Calculated properties

- hexagonal Mg$_{3}$Y$_{3}$Pd$_{2}$Au (P-62m), (10-10) face, 19.3 Å thick film: r²SCAN work function φ 3.16 eV
- Rh$_{2}$CoSe$_{6}$, thin film exposing the (100) face, ~9 Å thick, indexed on the ordered crystal's axes, outermost Se replaced by Te: HSEsol+SOC work function φ 4.82 eV
- hexagonal SrPdIn (P-62m), (10-10) face, 6.5 Å thick film: r²SCAN work function φ 2.56 eV
- LaRu2NiGa4 (R-3m), (10-10) surface, 4.8 Å film: GGA-PBEsol work function φ 4.22 eV
- monoclinic Ru$_{2}$Co$_{2}$NiSi$_{10}$ (C2/m), (110) face, 9.1 Å thick film: WC work function φ 4.75 eV
- WRhPt3Ni (Cmcm), (010) surface, 14.0 Å film: HSE work function φ 4.82 eV
- tetragonal ZrNiSi (P4/nmm), (001) face, 19.0 Å thick film: r²SCAN+rVV10 work function φ 3.10 eV
- tetragonal CrMn$_{2}$Si (P4/mmm), (110) face, 7.9 Å thick film: TASK (remark: doubtful) work function φ 4.09 eV